Calculations on ordered Mg0.2Cd0.4Hg0.4Se (I-4m2, tetragonal) with PBEsol yield a lowest Γ-point phonon frequency excluding acoustic modes (imaginary reported as negative) of 20.39 1/cm.